Calculations on LaTaO4 [Cmc21] (-3% biaxial strain in the (100) plane) with HSE yield a calculated band gap of 4.72 eV.

Calculations on Ga3Al3P4As2 [P3m1] with r²SCAN (remark: without LO-TO splitting) yield a highest zone-center phonon frequency of 467 cm-1.

Calculations on MoCoRh5Ge [Pmmm] with GGA-PBEsol (remark: without LO-TO splitting) yield a highest zone-center phonon frequency of 261 cm-1.

With MACE-MPA-0 (machine-learned potential), we obtain for Zr4NiRu [I422] a lowest optical phonon at the zone centre (negative if imaginary) of 90.86 cm⁻¹.